Calculated properties

We ran r²SCAN+SOC on SrSn4Se6 (P1) and found that its energy separation of the spin-split valence bands is 15 meV, its linear spin-splitting coefficient for holes is 0.23 eV Å, its conduction-band spin splitting Δc is 8 meV and its conduction-band spin-splitting constant α is 0.14 eV Å.
We ran r²SCAN+SOC on Na2ZrMo3O12 (C2/c) and found that its energy separation of the spin-split valence bands is 0.00 meV, its linear spin-splitting coefficient for holes is 0.00 eV Å, its conduction-band spin splitting Δc is 0.00 meV and its conduction-band spin-splitting constant α is 0.00 eV Å.
We ran r²SCAN+SOC on Na3MoO4Cl (P4/nmm) and found that its energy separation of the spin-split valence bands is 0.00 meV, its linear spin-splitting coefficient for holes is 0.00 eV Å, its conduction-band spin splitting Δc is 0.00 meV and its conduction-band spin-splitting constant α is 0.00 eV Å.
When AuSbOSe (P21) is calculated with r²SCAN+SOC, the energy separation of the spin-split valence bands is 21 meV, the linear spin-splitting coefficient for holes is 0.24 eV Å, the conduction-band spin splitting Δc is 24 meV and the conduction-band spin-splitting constant α is 0.19 eV Å.